ωB97M-V/SMD//B3LYP-D4 predicts that Si–Ge bond cleavage in SiH(GeH₃)(SiH₃)-GeH₃ (a cluster model of SiGe) by OH⁻ in aqueous solution (adduct-free direct pathway, 1 M etchant, 3 added explicit waters) (remark: this method missed its lab check) has an electronic energy of the reactant complex relative to the isolated reactants of -21.8 kJ/mol, an electronic energy of the first transition state relative to the separated reactants (Si-O forms, Si-Ge breaks and H transfer) of 3.8 kJ/mol, an Eel(INT, bond broken, new group on the center) − Eel(separated reactants) of -39.1 kJ/mol, a ΔE_elec of the H-transfer transition state TS2 vs. separated reactants of -15.7 kJ/mol and a ΔE_elec of the product complex vs. separated reactants of -100.7 kJ/mol.
ωB97M-V/SMD//B3LYP-D4 gives hydrolytic scission by liquid water of the phosphorus–oxygen bond in PO(OH)₂-OSi(OH)₃ (a cluster representing phosphorus-doped silica glass) (associative route in pure H₂O, 3 explicit waters in addition to the reactants) (remark: this method missed its lab check) an electronic energy of the reactant complex relative to the isolated reactants of -82.0 kJ/mol, an electronic energy ΔE of transition state 1 (hydrogen transfer and P–O bond formation) referenced to the free reactants of 53.5 kJ/mol, a relative electronic energy of the first intermediate (adduct, separated reactants = 0) of 43.3 kJ/mol, a ΔE_elec of the H-transfer transition state TS2 vs. separated reactants of 41.6 kJ/mol, an Eel(INT2, adduct) − Eel(separated reactants) of 12.7 kJ/mol and an electronic energy change from the separated reactants to the third transition state, in which the P–O bond is cleaved and H is transferred of 43.7 kJ/mol.